Computed values

When trigonal Ga2AlNP2 (P3m1, trigonal) is calculated with r2SCAN, the lattice constant a is 3.643 Å and the lattice constant c is 17.96 Å.

We ran LDA on hexagonal Hf4CrN3 (P63/mmc, hexagonal) and found that its density of states within about 0.4 eV of the Fermi level is 0.546 states/eV per atom, its spin polarisation near the Fermi level is -4.76 % and its largest spin moment on one atom is 2.011 μB.